compound & space group & functional & formation energy [eV per atom] \\
\hline
trigonal TaTiTe₄ & P3̄m1, no. 164 & r2SCAN+rVV10 & -0.6 \\
monoclinic K₃SbO₄ & P2/c, no. 13 & DFT (r2SCAN) & -1.7 \\